Computed values

Crystal & Functional & Shortest interfacial contact distance [Å] & Interfacial dipole energy [eV] \\
\hline
P6$_{3}$/mmc Ti(0001) on R-3c CaCO$_{3}$(0001) & r²SCAN+rVV10 & 1.99 & 4.26 \\
P-62m TaN(10-11) on Immm Na$_{2}$PtO$_{2}$(011) & r²SCAN+rVV10 & 2.13 & 3.33 \\
Fm-3m NbN(100) on I4/mcm CsN$_{3}$(112) & r²SCAN+rVV10 & 2.35 & 2.14 \\
Fm-3m PrH$_{2}$(111) on P4mm PbTiO$_{3}$(100) & r²SCAN+rVV10 & 1.98 & -0.535 \\